Calculated properties

r2SCAN meta-GGA run on CaYMg6 (Amm2) finished: nearest neighbours (Mg–Mg) = 3.17 Å, nearest neighbours (Y–Mg) = 3.29 Å, nearest neighbours (Ca–Mg) = 3.32 Å
r2SCAN meta-GGA run on Sc2Ni3Pt3 (Pmmm) finished: states at Fermi level with spin-orbit coupling = 0.54 per eV per atom, cohesive energy with spin-orbit coupling = 5.43 eV/atom
r2SCAN meta-GGA run on iridium ditelluride (C2/m) finished: states at the Fermi level per eV per atom of its element (Ir 5d) = 0.18, states at the Fermi level per eV per atom of its element (Te 5s) = 0.021, states at the Fermi level per eV per atom of its element (Te 5p) = 0.14
r2SCAN meta-GGA run on MoPt2Ge2Si (Pmc21) finished: states at Fermi level with spin-orbit coupling = 0.21 per eV per atom
r2SCAN+U run on orthorhombic potassium manganese trifluoride (Pnma) finished: quadrupole coupling size (Mn) = 1.09 MHz, highest NQR line (Mn) = 0.294 MHz
r2SCAN meta-GGA run on Sr2Pt4GaAs3 (P-4m2) finished: volume = 19.8 Å³ per atom
r2SCAN+rVV10 run on phosphonium bromide (P4/nmm) finished: hole mass (in the ab plane) = 2.3 m_e, hole mass (along c) = 2.5 m_e
r2SCAN meta-GGA run on Mg2FePt9 (P4/mmm) finished: plasma frequency = 4.15 eV, rms Fermi velocity = 3.46 ×10⁵ m/s, resistivity times mean free path = 11.1 ×10⁻¹⁶ Ω m², lowest plasma frequency = 2.79 eV, highest plasma frequency = 4.69 eV, resistivity times mean free path along best axis = 8.89 ×10⁻¹⁶ Ω m²
r2SCAN meta-GGA run on RhSbAs (P21/c) finished: electrons per atom (filled shells, Rh 4d) = 8.3, band centre from the valence band top (filled shells, Rh 4d) = -3.03 eV, electrons per atom (filled shells, Sb 5s) = 1.7, band centre from the valence band top (filled shells, Sb 5s) = -9.27 eV, electrons per atom (filled shells, Sb 5p) = 3.1, band centre from the valence band top (filled shells, Sb 5p) = -3.20 eV
r2SCAN meta-GGA run on CaInGaF6 (P312) finished: bulk modulus = 33 GPa
r2SCAN+U run on RaNi3V2O8(OH)2 (R-3m) finished: electron effective mass = 11.00 electron masses
r2SCAN meta-GGA run on CeMg2H7 (P41212) finished: magnetic moment = 0.10 μB per atom